Calculated properties

YScN2 in R-3m was studied in DFT (r2SCAN), where its ΔE(VB1–VB2) equals 0.02 eV. ferroelectric RbH2AsO4 was studied in DFT (r2SCAN), where its ΔE(VB1–VB2) equals 0.00 eV. Cs4GeSiS6 in Cm, #8 was studied in r2SCAN+rVV10, where its ΔE(VB1–VB2) equals 0.00 eV. Within DFT (r2SCAN), TaAc2KO6 in C2/m, #12 is found to have a ΔE(VB1–VB2) of 0.01 eV. Pb2TlRbF6 in Amm2, #38 was studied in DFT (r2SCAN), where its ΔE(VB1–VB2) equals 0.92 eV. Within r2SCAN+rVV10, HgBa2Sb2 in Cmc2_1, #36 is found to have a ΔE(VB1–VB2) of 0.03 eV. Within DFT (r2SCAN), Ti3Li4S8 in R-3m, #166 is found to have a ΔE(VB1–VB2) of 0.00 eV. SnLiNaBr4 in Imma, #74 was studied in r2SCAN+rVV10, where its ΔE(VB1–VB2) equals 0.09 eV. In3LaSe6 in P2_1/m, #11 was studied in r2SCAN+rVV10, where its ΔE(VB1–VB2) equals 0.32 eV. Within DFT (r2SCAN), BaAl2(P2O7)2 in P-1 is found to have a ΔE(VB1–VB2) of 0.00 eV. Ca(SeH)I in P63mc was studied in r2SCAN+rVV10, where its ΔE(VB1–VB2) equals 0.00 eV. RbPbAuS2 in Cmme was studied in r2SCAN+rVV10, where its ΔE(VB1–VB2) equals 0.74 eV. InAgLa2Se5 in Cmc2_1, #36 was studied in r2SCAN+rVV10, where its ΔE(VB1–VB2) equals 0.01 eV. rubidium hexafluorobromate in R-3m, #166 was studied in DFT (r2SCAN), where its ΔE(VB1–VB2) equals 1.43 eV. Within DFT (r2SCAN), K2Pd(OH)6 in R-3 is found to have a ΔE(VB1–VB2) of 0.07 eV. Within r2SCAN+rVV10, C10H15N5O4 in P2_1, #4 is found to have a ΔE(VB1–VB2) of 0.05 eV. C6H9N3OS in P2_1/c, #14 was studied in r2SCAN+rVV10, where its ΔE(VB1–VB2) equals 0.00 eV. CoCuSiS4 in Imma, #74 was studied in DFT (r2SCAN), where its ΔE(VB1–VB2) equals 0.00 eV. Within r2SCAN+rVV10, TmLiK2Cl6 in P2_1/c, #14 is found to have a ΔE(VB1–VB2) of 0.00 eV. C13H9BrF5N in Pc, #7 was studied in r2SCAN+rVV10, where its ΔE(VB1–VB2) equals 0.00 eV. CaTe2O5 in Pbcn, #60 was studied in DFT (r2SCAN), where its ΔE(VB1–VB2) equals 0.00 eV. Within r2SCAN+rVV10, C2H8Li2N8O8 in C2/c, #15 is found to have a ΔE(VB1–VB2) of 0.18 eV. Within r2SCAN+rVV10, C9H19AlN2 in Pmmn, #59 is found to have a ΔE(VB1–VB2) of 0.27 eV. Within r2SCAN+rVV10, C18H48Ge4Si in R3, #146 is found to have a ΔE(VB1–VB2) of 0.00 eV. Within r2SCAN+rVV10, Cu2CsBr2Cl in Cmcm, #63 is found to have a ΔE(VB1–VB2) of 0.10 eV. TbNaSiS4 in P2_1/m, #11 was studied in DFT (r2SCAN), where its ΔE(VB1–VB2) equals 0.25 eV. Within r2SCAN+rVV10, ScBi2Na3Te6 in C2/m, #12 is found to have a ΔE(VB1–VB2) of 0.26 eV. C6H4S4 in P21/c was studied in r2SCAN+rVV10, where its ΔE(VB1–VB2) equals 0.00 eV. Within r2SCAN+rVV10, ReS2O9Cl in P-1 is found to have a ΔE(VB1–VB2) of 0.00 eV. Within r2SCAN+rVV10, Pb2TlLiBr6 in R3, #146 is found to have a ΔE(VB1–VB2) of 0.29 eV. Within DFT (r2SCAN), Na3LiMo2O8·6H2O in R3c, #161 is found to have a ΔE(VB1–VB2) of 0.00 eV. KBPO4F in Cc, #9 was studied in DFT (r2SCAN), where its ΔE(VB1–VB2) equals 0.00 eV.